{"compound": "SnPt3Te8", "space_group": "C2/m", "method": "r2SCAN+D3(BJ)", "mean distance from the Te site to its 3 nearest neighbours [Å]": 2.767}
{"compound": "TaNb5C3Te6", "space_group": "Cm", "method": "r2SCAN+D3(BJ)", "mean distance from the Te site to its 3 nearest neighbours [Å]": 2.821}